Calculated properties

the gas-phase protolysis MnCp2 + CH3OH → Mn(CH3O)Cp + CpH by ωB97M-V//ωB97X-D3(BJ) (remark: this method missed its lab check on activation energies; the saddle lies below the separated products; a ground state's spin is unsure) => activation enthalpy at 298 K (from separated reactants, sextet path) 29.8 kJ/mol
initially clean Rh(100) after adsorption of 7.0 F atoms per nm², removal of one surface atom as Rh(g), 1.15 nm² cell by r2SCAN+rVV10 (remark: not checked against measurements; an upper bound) => removal energy of the most easily removed site found, with surface species providing any ligands 6.55 eV
cubic Al$_{2}$Au (Fm-3m, #225), vacancy-assisted Cd migration, on Al's site, paired with a vacancy of Al by RPBE on r2SCAN geometries (remark: not checked against measurements; activation energies built on it missed their lab check) => activation energy for migration in three dimensions 0.89 eV, highest saddle-point energy for solute jumps, relative to the most stable solute–vacancy pair 0.55 eV
zinc-blende GaSb (F-43m), vacancy of Ga next to interstitial H, charge -2, C3v symmetry by PBEsol at r2SCAN's lattice => defect bond length d_H-Sb from a single-k-point calculation in the 64-site supercell 1.742 Å
TiB2 (P6/mmm), Bi on Ti's site, rich limits set by the pure elements or spontaneous vacancies, ignoring other compounds by optB86b-vdW on r2SCAN geometries (remark: not checked against measurements; may not be converged with the cell's size) => Bi impurity formation energy in the Ti-rich limit, referenced to bulk Bi 10.51 eV, Bi impurity formation energy in the B-rich limit, referenced to bulk Bi 7.22 eV
F-43m phase of BAs with C-for-As substitution at 3.12% of the As positions (doping level 1.1×10²¹ cm⁻³), periodic array of neutral dopants, at the undoped r2SCAN lattice, no spin-orbit coupling by r2SCAN meta-GGA (remark: the same calculation in HSE06 missed its lab check) => computed energy gap change of the dopant-free host with an equal number of holes in a homogeneous neutralizing background 0.019 eV, conductivity effective mass of the undoped host with an equal hole concentration in jellium 0.348 m₀, bare plasma frequency ω$_{p}$ of the pristine host at equal hole density in a uniform neutralising background 2.13 eV
reaction Ni(EtCp)2(g) + SiH4(g) → NiSi(s) + EtCpH(g) + cyclo[C(CHCH3)CHCHCHCH](g) + 2 H2(g), EtCpH: 1-ethylcyclopentadiene by optB88-vdW//rev-vdW-DF2 (remark: this method missed its lab check, putting depositions too far uphill) => reaction energy without zero-point or thermal corrections -0.79 eV, thermodynamic driving force as ΔG of reaction at 200 °C, each gas at 1 bar -2.15 eV, thermodynamic driving force as ΔG of reaction at 300 °C, each gas at 1 bar -2.40 eV, thermodynamic driving force as ΔG of reaction at 400 °C, each gas at 1 bar -2.65 eV
monoclinic ZrO$_{2}$ (P2$_{1}$/c, #14), Cl$_{O}$–C$_{O}$ pair, charge 0, spin 1/2, on the O site with 4 Zr at a mean 2.21 Å and the O site with 3 Zr at a mean 2.09 Å, about C1 symmetry, nucleus: Zr with 6 O at 2.03 to 2.22 Å and 1 Cl at 2.44 Å, 4.71 Å from the atom with the most spin by HSE06 hybrid DFT (remark: this charge is never the stable one; the isotropic part is numerically unsure by about 3 MHz; the isotropic part lacks core polarization) => isotropic hyperfine parameter a for zirconium-91 -13.6 MHz
Si-C bond rupture in the Si(OH)$_{3}$-CF$_{3}$ model cluster by acid hydrolysis with H$_{3}$O⁺(aq), representing a pristine or plasma-processed low-k film, 3 further explicit waters, etchant at 1 mol/L, associative path by PBE0-D3(BJ)/SMD//B3LYP-D4 (remark: this method missed its lab check; probably too high, as the hydronium must stay beside the bond) => Gibbs free energy of activation ΔG‡ at 25 °C for the greatest climb from the reactants or any previously reached minimum 153.5 kJ/mol, log10 of the reaction rate per bond in 1/s from the Eyring equation at 25 °C with 1 M etchant -14.1
R3m phase of InGaZnO$_{4}$ with yttrium impurities occupying 6.25% of the zinc lattice sites (7.7×10²⁰ per cm³), crystal with Ga and Zn in separate layers, periodic array of neutral dopants, at the undoped r2SCAN lattice, no spin-orbit coupling by r2SCAN meta-GGA (remark: not checked against measurements) => VBM shift upon doping, with host-core alignment -0.079 eV, spectral weight retained by the valence band edge 86 %, proportion of the VBM wavefunction residing on Y 0.3 %, change in CBM energy due to doping, with the host atom cores as reference 0.005 eV, band-unfolding weight of the CBM state 98 %, Y contribution to the conduction band minimum 0.7 %
tetragonal AlInP$_{2}$ (P-4m2, #115), Sb$_{Al}$ center by DD-RSH-CAM => ZPL of the conduction-band-to-defect transition (initial charge state +2) 1.33 eV, structural relaxation energy after a defect of charge +2 captures an electron 0.30 eV, mean phonon energy ħω for electron capture at q = +2 38 meV, lower-bound Huang-Rhys factor for capture of an electron by the defect with charge +2 7.9, classical ΔE$_{b}$ for nonradiative electron capture at charge +2 0.87 eV, emission maximum assuming radiative electron capture by a center of charge +2 1.03 eV
Ag segregant at the O-terminated Cu(111)/α-Al$_{2}$O$_{3}$(0001) coincidence interface, substituting on the most compressed Cu site, one solute atom per 0.72 nm², matched at 13:4 surface cells, rotated by 13.9°, Al2O3 strained by -4.2% and -4.2% by r2SCAN meta-GGA (remark: not checked against measurements; an idealized interface, with no sites tried inside the Al2O3; the host has moments that may be an artifact) => segregation energy relative to a substitutional site in bulk Cu (negative = favorable segregation) 0.48 eV
MoO$_{2}$Br$_{2}$(a) → MoOBr$_{2}$(a) + O(a) on the Mo(321) surface with a preadsorbed bromine density of 6.3 atoms/nm², 1.11 nm² cell by harmonic transition-state theory on RPBE//rev-vdW-DF2 (remark: the layer rearranges into a higher form than its reference, and a lower one may exist; may be too fast, as any rise to the separated fragments isn't counted) => log10(k$_{1}$/s⁻¹), forward step, T = 200 °C 5.8, log10(k$_{1}$/s⁻¹), forward step, T = 300 °C 6.9, log10(k$_{1}$/s⁻¹), forward step, T = 400 °C 7.7, common logarithm of the reaction probability per surface collision from the gas phase at 300 °C, layer blocking not included -4.9
N on O's site near the interface of amorphous Al2O3 on amorphous InGa3Zn2O8, 1.1 Å into the amorphous InGa3Zn2O8 from interface 1, at a site bonded to 2 Ga + 1 In by HSE06 hybrid DFT (remark: one site in one model; the glass itself may hold the carrier; includes a wider rearrangement of the stack; not converged with the cell's size; this method missed its lab check; includes rebonding) => 1D configuration coordinate offset ΔQ, charge states +2/-1 28.6 amu^½ Å
stibnite Sb$_{2}$S$_{3}$ (Pnma, #62), Bi$_{S}$ center, on the 4c site with 3 Sb neighbours at a mean 2.75 Å by HSE06 hybrid DFT (remark: not checked against measurements) => lowest stable charge state q -1 e
2H-MoS$_{2}$ (P6$_{3}$/mmc, #194), O$_{S}$–O$_{S}$ pair, 2H polytype, at the measured lattice, charge 0, D3h symmetry, local vibrational mode: the highest of 4, shared by the defect's O and O by r2SCAN meta-GGA => mode frequency (harmonic) 663 cm^-1, ω$_{harm}$ (¹⁸O substituted for ¹⁶O at both defect O atoms) 626 cm^-1